CoPd2Au [P4/mmm] | r2SCAN meta-GGA | nearest neighbours (Co–Pd): 2.61 Å | nearest neighbours (Au–Au): 2.76 Å
NiFeCl6 [C2/m] | r2SCAN+U+rVV10 | nearest neighbours (Fe–Cl): 2.34 Å | nearest neighbours (Ni–Cl): 2.35 Å
Y2CoSb [P21/m] | r2SCAN meta-GGA | nearest neighbours (Co–Sb): 2.71 Å | nearest neighbours (Y–Co): 2.88 Å
C6H10N3O6PZn [P-1] | r2SCAN+rVV10 | nearest neighbours (P–O): 1.52 Å | nearest neighbours (Zn–O): 1.91 Å
IrZn2 [Cmcm] | r2SCAN meta-GGA | nearest neighbours (Zn–Zn): 2.61 Å | nearest neighbours (Ir–Zn): 2.62 Å
CaMgIn4S8 [R3m] | r2SCAN meta-GGA | nearest neighbours (In–S): 2.53 Å | nearest neighbours (Mg–S): 2.55 Å | nearest neighbours (Ca–S): 2.61 Å
Pd4InSe8 [F-43m] | r2SCAN meta-GGA | nearest neighbours (Pd–Se): 2.50 Å | nearest neighbours (In–Se): 2.61 Å
KScP2O7 [P21/c] | r2SCAN meta-GGA | nearest neighbours (P–O): 1.50 Å | nearest neighbours (Sc–O): 2.04 Å | nearest neighbours (K–O): 2.76 Å
C2H10CeCl3O3 [P-1] | r2SCAN+rVV10 | nearest neighbours (H–O): 0.97 Å | nearest neighbours (H–C): 1.09 Å | nearest neighbours (H–Cl): 2.08 Å | nearest neighbours (Ce–O): 2.48 Å
SrCa2Mg2 [P4/mbm] | r2SCAN meta-GGA | nearest neighbours (Ca–Mg): 3.38 Å | nearest neighbours (Sr–Sr): 3.74 Å
VFeNi2 [P4/mmm] | r2SCAN meta-GGA | nearest neighbours (Ni–Ni): 2.49 Å | nearest neighbours (V–Fe): 2.49 Å
Mg5Au4Al [P4/mmm] | r2SCAN meta-GGA | nearest neighbours (Mg–Au): 2.77 Å | nearest neighbours (Mg–Al): 2.91 Å
SrFe2(SO3)4 [P2/m] | r2SCAN+U | nearest neighbours (S–O): 1.51 Å | nearest neighbours (Fe–O): 1.98 Å | nearest neighbours (Sr–O): 2.62 Å
HfNbV4 [F-43m] | r2SCAN meta-GGA | nearest neighbours (V–V): 2.54 Å | nearest neighbours (Hf–V): 2.99 Å | nearest neighbours (Nb–V): 2.99 Å
LiHgCl3 [Cmc21] | r2SCAN+rVV10 | nearest neighbours (Li–Cl): 2.33 Å | nearest neighbours (Hg–Cl): 2.46 Å
Hf2Zn [I4/mmm] | r2SCAN meta-GGA | nearest neighbours (Hf–Zn): 2.89 Å
ScBe5 [P6/mmm] | r2SCAN meta-GGA | nearest neighbours (Be–Be): 2.19 Å | nearest neighbours (Sc–Be): 2.62 Å
La2Cu4Ga3Ge [P-4m2] | r2SCAN meta-GGA | nearest neighbours (Cu–Ga): 2.47 Å | nearest neighbours (Cu–Ge): 2.49 Å | nearest neighbours (La–Cu): 3.27 Å
MgPt6Bi [P4/mmm] | r2SCAN meta-GGA | nearest neighbours (Mg–Pt): 2.77 Å | nearest neighbours (Pt–Pt): 2.77 Å | nearest neighbours (Pt–Bi): 2.84 Å
YCuZn4 [Pmma] | r2SCAN meta-GGA | nearest neighbours (Cu–Zn): 2.33 Å | nearest neighbours (Y–Cu): 2.78 Å
ordered Ba0.4Ca0.6AlSi [P-6m2] | r2SCAN meta-GGA | nearest neighbours (Al–Si): 2.45 Å | nearest neighbours (Ca–Al): 3.12 Å | nearest neighbours (Ba–Si): 3.45 Å
LaSn3S6 [P21/m] | r2SCAN+rVV10 | nearest neighbours (Sn–S): 2.48 Å | nearest neighbours (La–S): 2.91 Å
ordered CaCu2In0.5Ga1.5 [P-4m2] | r2SCAN meta-GGA | nearest neighbours (Cu–Ga): 2.42 Å | nearest neighbours (Cu–In): 2.60 Å | nearest neighbours (Ca–Cu): 3.21 Å
CuCrTaO6 [P42nm] | r2SCAN+U | nearest neighbours (Cr–O): 1.87 Å | nearest neighbours (Ta–O): 1.95 Å | nearest neighbours (Cu–O): 1.96 Å
GdMnTeO6 [C2/c] | r2SCAN+U | nearest neighbours (Te–O): 1.89 Å | nearest neighbours (Mn–O): 1.94 Å | nearest neighbours (Gd–O): 2.30 Å
LaMnAl3 [Pm-3m] | r2SCAN meta-GGA | nearest neighbours (Mn–Al): 2.33 Å | nearest neighbours (La–Al): 3.29 Å
HfPdIn5 [P4/mmm] | r2SCAN meta-GGA | nearest neighbours (Pd–In): 2.78 Å | nearest neighbours (In–In): 3.03 Å | nearest neighbours (Hf–In): 3.10 Å
CeGa3(BO3)4 [R32] | r2SCAN+U | nearest neighbours (B–O): 1.36 Å | nearest neighbours (Ga–O): 1.92 Å | nearest neighbours (Ce–O): 2.41 Å
LaVGe3 [P63/mmc] | r2SCAN meta-GGA | nearest neighbours (Ge–Ge): 2.56 Å | nearest neighbours (V–Ge): 2.58 Å | nearest neighbours (La–Ge): 3.15 Å
Cs2OsO2F4 [I4/mmm] | r2SCAN meta-GGA | nearest neighbours (Os–O): 1.74 Å | nearest neighbours (Os–F): 1.98 Å | nearest neighbours (Cs–F): 3.20 Å
monoclinic Gd2WO6 | r2SCAN meta-GGA | nearest neighbours (W–O): 1.80 Å | nearest neighbours (Gd–O): 2.21 Å
Sr3Ag3Ga [C2/m] | r2SCAN meta-GGA | nearest neighbours (Ag–Ga): 2.64 Å | nearest neighbours (Ag–Ag): 2.84 Å | nearest neighbours (Sr–Ag): 3.27 Å